Calculations on Ti3Cl2 (space group P-3m1) with rev-vdW-DF2 yield a density of 3.91 g/cm³ and a states at Fermi level of 0.601 per eV per atom.

With r²SCAN, we obtain for KBiS2 (space group Fd-3m) a formation energy of -0.91 eV per atom.

Calculations on B4Os4Pa (space group P42/n) with PBEsol yield an excess of the states just below the Fermi level over those just above of -50 % and a density of states on the side that has fewer of 0.29 per eV per atom.

Calculations on F6MgSn (space group R-3) with r²SCAN yield a density of 3.98 g/cm³, an energy above competing phases of -94 meV/atom and a cohesive energy of 4.45 eV/atom.

Calculations on BaMg4Sb2Sn (space group R-3m) with HSE06 yield a calculated least direct gap of 1.48 eV.

Calculations on Br6FeK2V (space group P21/c) (transition: Curie) with r2SCAN+U fit to orders, Monte Carlo yield a Curie temperature by the fit to orders of 22 K.

Calculations on AlN3Pr2 (space group Cmc21) with a learned potential, on a structure that the potential relaxed and DFT didn't yield a volume by a learned potential, on a structure that it relaxed and DFT didn't of 15.21 Å³ per atom, a formation energy by a learned potential, on a structure that it relaxed and DFT didn't of -1.420 eV per atom and an energy above rivals by a learned potential, on a structure that it relaxed and DFT didn't of 163 meV per atom.

With r2SCAN+rVV10, we obtain for BrClSn (space group Pmc21) a magnetic moment of 0.00 μB per atom.

Calculations on Cl6Fe2Rb (space group Fm-3m) with r2SCAN+U+rVV10 yield a magnetic moment of 0.11 μB per atom.

With r²SCAN, we obtain for pyrite-type MnTe2 (space group Pa-3) a magnetic moment of 0.00 μB per atom.

Calculations on BBe (space group P4/nmm) with r²SCAN yield a density of 2.08 g/cm³, a cohesive energy of 4.42 eV/atom and a states at Fermi level of 0.25 per eV per atom.

Calculations on KMn4NCl6 (space group P3) with r2SCAN+U yield a density of 2.70 g/cm³ and an energy above competing phases of 39 meV/atom.

Calculations on Cl5RbSr2 (space group I4/mcm) with r2SCAN+rVV10 yield a density of 3.27 g/cm³, an energy above competing phases of 37 meV/atom and a cohesive energy of 4.17 eV/atom.

Calculations on AcSbTe (space group Pnma) with r2SCAN+rVV10 yield a magnetic moment of 0.00 μB per atom.

Calculations on NaBF4 (space group P-4) with DD-r2SCANH yield an excess of the least direct gap over the band gap by DD-r2SCANH of 0.07 eV.

With r2SCAN+rVV10, we obtain for RbICl4 (space group I4/mcm) a density of 3.10 g/cm³, an energy above competing phases of 40 meV/atom and a cohesive energy of 2.28 eV/atom.